First-principles data

Crystal, Symmetry, Case, Functional, Remark, Result
α-N, "Pa3̄, no. 205", uniaxially strained by -1.2% along [110], TASK, doubtful, hole effective mass (harmonic mean over directions) 8.771 m0
FeNbGe2, Pmmn, spins up-up-down-down, OFR2, -, maximum atom-resolved spin moment 2.317 μ_B; energy relative to the FM-initialized state 181.4 meV per Fe atom